First-principles data

Formula, Symmetry, Case, Functional, Remark, Result, experiment
Ta2NiSi2, "Immm, orthorhombic", -, DFT-r2SCAN, without LO-TO splitting, highest zone-center phonon frequency 503 cm⁻¹, -
Hf2TiS6, "P-3m1, trigonal", -, rVV10, -, formation energy -1.59 eV per atom, -
KRb2TlCl6, "R-3, rhombohedral", -, DFT-HSE06, -, formation energy -1.59 eV per atom, -
Cr2Pt3, I4/mmm, -, PET-OMat-S (machine-learned potential), -, volume 13.9 Å³ per atom, -
Pt2Cu5Ni, "I4/mmm, tetragonal", -, r2SCAN+rVV10, -, density of states within about 0.4 eV of the Fermi level 0.786 states/eV per atom; energy of mixing from PtNi3 and PtCu3 in the Pm-3m structure 33.70 meV/atom, -
V3Mn6Zn2Cd, Cmmm, -, DFT-r2SCAN, doubtful, density 6.819 g/cm³; mean distance to the nearest neighbour 2.619 Å; lattice constant a 4.419 Å; lattice constant b 13.26 Å; lattice constant c 6.031 Å; mean distance from Zn to its 14 nearest neighbours 2.874 Å, -
purple gold (AuAl2), -, -1% isotropic strain within the (111) plane, DFT-HSE06, -, calculated band gap 0.00 eV, "unstrained AuAl2 (Fm-3m): band gap 0 eV (a metal, no gap)"
Mg3Ga2O6, "R3m, rhombohedral", -0.8% isotropic strain within the (0001) plane, DFT-r2SCAN, -, calculated smallest direct gap 3.459 eV, -
SrIr2As2, "I4/mmm, tetragonal", -, DFT-HSE06, -, volume 19.9 Å³ per atom, -
tritin tetroxide, "P21/c, monoclinic", +2% axial strain along [001] at fixed cross-section, DFT-HSE06, -, calculated smallest direct gap 2.700 eV, -
CuInGeO4, I-4, -, MACE-MPA-0 (machine-learned potential), -, volume 15.3 Å³ per atom, -
Ti2TaSn, "P4/mmm, tetragonal", -, PET-OMat-S (machine-learned potential), -, volume 18.3 Å³ per atom, -
PbSc2GeO6, R3, -, MACE-MPA-0 (machine-learned potential), -, volume 12.7 Å³ per atom, -
Mg3ZnO4, P3m1, -, DFT-PBEsol, -, lowest optical phonon at the zone centre (negative if imaginary) 92.11 cm⁻¹; mean lattice thermal conductivity at 300 K 38.40 W/(m K); lattice thermal conductivity across the c axis at 300 K 47.56 W/(m K); lattice thermal conductivity along the c axis at 300 K 20.07 W/(m K); mean lattice thermal conductivity at 300 K with a single isotope of each element 41.66 W/(m K), -
Cd3Zn2Te5, "I-4m2, tetragonal", -, DFT-PBEsol, doubtful, static dielectric constant 12.1, -
Ca4Ir2PdPtZn2, "Cm, monoclinic", -, optB88-vdW, -, density of states within about 0.4 eV of the Fermi level 0.375 states/eV per atom, -